near-interface V_In at the cation-terminated In0.5Ga0.5As(001)/Al2O3 interface, 9.3 Å into the In0.5Ga0.5As from interface 2, the lower cation-terminated (001) face of In0.5Ga0.5As against Al2O3, at a site bonded to 4 As by hybrid DFT (HSE06) (remark: one site in one model; this method missed its lab check) => isotropic As-75 hyperfine coupling of the atom with the most spin (charge state -2) 324.8 MHz
an As vacancy with added H near the interface of Al2O3 on As-terminated GaAs(001), 0.7 Å into the GaAs from interface 1, the upper As-terminated (001) face of GaAs against Al2O3 by hybrid DFT (HSE06) (remark: one site in one model; its depth differs with its charge; this method missed its lab check) => isotropic As-75 hyperfine coupling of the atom with the most spin (charge state -1) -22.9 MHz